Formula; Space group; Case; Method; Remark; Result
ZrC; Fm-3m, No. 225; Ir-for-C substitution (Ir_C), rich limits set by the pure elements or spontaneous vacancies, ignoring other compounds; DFT-r2SCAN; not checked against measurements; "dissolution energy of Ir from bulk Ir (Zr-rich) 3.74 eV; dissolution energy of Ir from bulk Ir (C-rich) 4.88 eV"
reaction Ni(CO)4* → Ni(CO)3* + CO* on Ni/Si-terminated NiSi(111) precovered with 3.5 CH3 per nm²; -; 1.16 nm² cell; harmonic transition-state theory on rev-vdW-DF2; "this method missed its lab check on clean surfaces' barriers; the layer rearranges into a higher form than its reference, and a lower one may exist; may be too fast, as any rise to the separated fragments isn't counted"; "base-10 logarithm of the forward reaction rate constant in s⁻¹ at 200 °C 7.2; base-10 logarithm of the forward reaction rate constant in s⁻¹ at 300 °C 7.9; base-10 logarithm of the forward reaction rate constant in s⁻¹ at 400 °C 8.4; log10 of the reactive sticking probability at 300 °C, assuming no blocking by the layer -5.4"
one F atom replacing one O atom in amorphous In-Ga oxide (In:Ga atomic ratio 1:1); -; mean over sites; DFT-r2SCAN; "a learned potential made the glass; not checked against measurements; a lower hop is often missed; one hop doesn't show how mobile it is"; lowest single-hop migration barrier of F, charge +1 1.23 eV
a-InZnO (In:Zn = 1:2); -; "O atom (neighbours Zn at 1.96 Å (which has 4 O), In at 2.06 Å (5 O), In at 2.09 Å (6 O); 2.58 Å from the defect) at an O vacancy with two H 4.3 Å away (charge 0; as two H on metals; the missing O was bonded to 4 In; the metals nearest to the vacant site are In at 2.2 Å, In at 2.7 Å, In at 2.7 Å, In at 2.9 Å and Zn at 3.0 Å)"; DFT-r2SCAN; "such values missed their lab check; a learned potential made the glass; includes a lasting rearrangement of the glass; the sign means little, as η is near 1"; "¹⁷O quadrupole coupling C_Q (eQV_zz/h) 3.57 MHz; electric field gradient asymmetry parameter 0.92"
AbC–AbbA-stacked parallel van der Waals heterobilayer of GaSe-type AlS on PtS2; -; sites lettered from the bottom, anions in capitals, strained to a common lattice; optB86b-vdW; not checked against measurements; "valence band edge referenced to the upper vacuum level -5.981 eV; E_CBM − E_vac (top side) -4.470 eV"
hydroxyl-covered α-Al2O3(0001) bearing 5.1 bridging and 5.1 terminal OH per nm²; -; "Cl atom (bonded to Hf; one of 2 alike) of intact adsorbed HfCl4, coverage 0.73 per nm²"; r2SCAN+rVV10; a bond of the surface opens; "d(Cl–Hf) 2.36 Å; height h above the top non-H atom of the adsorbate-free slab 2.9 Å"
dissociation step *CHCCHCH(O)CC → *CHCCHCHO + *C2 on the (100) facet of Rh; -; -; r2SCAN+rVV10//rev-vdW-DF2; "the same calculation in rev-vdW-DF2 missed its lab check; the saddle has no imaginary mode on a rigid slab"; forward activation barrier from the adsorbed reactant 1.02 eV
reaction Ti(CH3NCH2)(N(CH3)2)Cl2* → Ti(N(CH3)2)Cl2* + CH3NCH2* on Si-terminated C49-TiSi2(021) (axes a < c < b); -; -; r2SCAN+rVV10//rev-vdW-DF2; this method puts whole depositions too far uphill; surface reaction energy ΔE, each adsorbate in its own cell 0.21 eV
SiH3CH3* dissociating to CH3* + SiH3* on Mo/Si-terminated tetragonal MoSi2 (110); -; -; rev-vdW-DF2; not checked against measurements; surface reaction energy ΔE, each adsorbate in its own cell 0.50 eV
Co occupying the Al sublattice at the Σ9 (221)[1-10] symmetric tilt boundary of CsCl-structured RuAl; -; 3.75 solute atoms per nm²; DFT-r2SCAN; -; "shortest Co-Ru contact 2.32 Å; shortest Co-Al contact 2.71 Å; QTAIM (Bader) atomic charge of the Co solute -0.08 e; grain boundary expansion relative to the clean boundary, measured along the boundary normal -0.03 Å; magnetic moment of the Co impurity 1.96 μB"
ordered Hf0.5Zr0.5O2; Pc, No. 7; Ta–Y complex (Ta_Hf–Y_Hf), polar orthorhombic phase, Hf and Zr in alternate (001) planes, charge +1, spin 1/2, about C1 symmetry, nucleus: O with 2 Hf at 2.06 to 2.11 Å and 1 Zr at 2.18 Å, 2.71 Å from the atom with the most spin; DFT-HSE06; a lower, rearranged state exists; "¹⁷O A-tensor eigenvalue of smallest magnitude 0.84 MHz; ¹⁷O A-tensor eigenvalue of intermediate magnitude 1.05 MHz; ¹⁷O principal hyperfine coupling constant (largest in magnitude) -21.1 MHz; core-polarization contribution to the ¹⁷O isotropic hyperfine coupling constant 6.15 MHz"
aqueous conversion of [Ta(C5H8NO4)(OH)4(H2O)] (octahedral, singlet, ligand bound by 1 carboxyl O, protonated at amine N) to [Ta(C5H7NO4)(OH)3] (octahedral, singlet, ligand bound by 1 amine N and 2 carboxyl O); -; "balanced by liquid water; ligand, in any protonation state: L-glutamate"; PBE0-D3(BJ)/SMD//B3LYP-D4 with no outer waters; not checked against measurements; standard Gibbs free energy change at 25 °C -28.4 kJ/mol
a-InZnO (In:Zn = 1:3); -; O atom (neighbours Zn at 1.90 Å (which has 4 O), Zn at 1.95 Å (4 O), Zn at 1.97 Å (4 O), Zn at 2.05 Å (4 O)), defect-free, quenched sample 7, 1 eV broadening, energy scale calibrated to ZnO's measured peak; LAK with a full core hole on r2SCAN geometries; "such values missed their lab check; a learned potential made the glass"; "rising-edge energy at 0.25 Mb in the O K-edge absorption spectrum 532.08 eV; center of gravity of the O K-edge absorption from 528 to 548 eV 538.70 eV; 1st peak energy in O K-XANES (of 2 peaks) 535.6 eV; photon energy of O K-edge absorption peak 2 of 2 540.5 eV"
gaseous ethylenediamine; -; "N atom (bonded to 2 H and C; N-C 1.46 Å), isolated molecule"; CCSD(T) with a fixed core hole on r2SCAN+rVV10 geometries; -; N 1s binding energy shift relative to N bonded to 3 H in gas-phase NH3 -0.97 eV
H-covered bixbyite In2O3(111) (6.8 H/nm², initially bare); -; removal of one surface atom as H2O(g), 1.78 nm² cell; rev-vdW-DF2//r2SCAN+rVV10; "not checked against measurements; a rebuilt layer, which a real surface needn't reach; an upper bound; electrons probably enter the slab's conduction band, so it's sensitive to the cell and method"; lowest removal energy found among the sites, with any ligands supplied by the surface 1.24 eV
an extra Fe atom in organosilicate glass (SiCOH) with one methyl group to each Si; -; mean over cells' lowest sites; DD-PBE0 on r2SCAN geometries; "not checked against measurements; the glass is a bond-switching model"; "ε(+2/+1) − Ev 4.65 eV; ε(+1/0) − Ev 5.12 eV; ε(0/−1) − Ev 7.91 eV"